cubic YbK₆Br₈ (Fm-3m, #225) by r²SCAN+rVV10 -> electron DOS mass m_de 0.39 mₑ, conduction band effective density of states N_c at 300 K 6.1e+18 cm⁻³, E_CB2 − E_CB1 1.05 eV, valence-band separation E_v1 − E_v2 0.00 eV